Calculated properties

a-SiO$_{2}$ slab with 4.1 surface OH per nm², reaction O-H* + Ru(C6H6)(chd) → O-Ru(C6H6)(chd·H)* (Ru(C6H6)(chd) = (benzene)(1,3-cyclohexadiene)ruthenium) at a full inhibitor layer of bis(dimethylamino)dimethylsilane (bound by SiMe2(NMe2)2 + H* → SiC4H12N* + C2H7N; 2.1 per nm²), 1.45 nm² surface unit cell, gas-phase pressure of 10 Pa / transition-state theory on rev-vdW-DF2//r2SCAN+rVV10 (remark: not checked against measurements; one patch of a glass that a learned potential made; the slab has a lower form; with estimated vibrations) / Arrhenius activation energy of the reaction from the adsorbed state at 250 °C: 2.21 eV / log10(k/s⁻¹) from the adsorbed state at 250 °C: -8.8 / log10(k_−1/s⁻¹) for the reverse step at 250 °C: 7.3 / log10 of the one-way (forward) rate per site in s⁻¹ at 250 °C, with no reverse reaction: -16.9
amorphous InGaZnO4 (cooled at 3 K/ps), O atom (neighbours Ga at 1.82 Å (which has 4 O), Zn at 1.89 Å (3 O), In at 2.23 Å (6 O); 2.67 Å from the defect) at an O vacancy (charge 0; the missing O was bonded to 1 Ga and 2 Zn; nearest metals Zn at 1.5 Å, Ga at 1.7 Å, Zn at 1.9 Å, Zn at 3.2 Å and Zn at 3.5 Å) / HSE06 on r2SCAN geometries (remark: such values missed their lab check; a learned potential made the glass) / ¹⁷O C_Q: 5.22 MHz / electric field gradient asymmetry parameter: 0.52
HfO$_{2}$ (amorphous, bare surface), RuO4 adsorbed, surface cell area 1.19 nm² / transition-state theory on rev-vdW-DF2//r2SCAN+rVV10 (remark: this method missed its lab check on desorption; one patch of a glass that a learned potential made) / Arrhenius activation energy of molecular desorption at 250 °C: 1.07 eV / 150 °C rate constant for desorption as the intact molecule, as log10(k/s⁻¹): 4.4 / 250 °C rate constant for desorption as the intact molecule, as log10(k/s⁻¹): 6.8 / 350 °C rate constant for desorption as the intact molecule, as log10(k/s⁻¹): 8.5 / 450 °C rate constant for desorption as the intact molecule, as log10(k/s⁻¹): 9.6
clean (110) surface of molybdenum, inhibitor layer of diethyl disulfide (bound by Et2S2 → 2 C2H5S*), surface cell area 1.54 nm² / RPBE//r2SCAN+rVV10 (remark: r2SCAN+rVV10 missed its lab check on layers' densities and losses) / saturated surface coverage, with filling stopped when sites run out or the energy gain per further molecule is more than 2.1 eV below that of the first: 2.0 molecules per nm²